Sb3AsS6 (Pmc21) by r²SCAN+rVV10 -> chain–chain binding energy E_bind 418 meV/Å
trigonal Te by r²SCAN+rVV10 -> chain–chain binding energy E_bind 174 meV/Å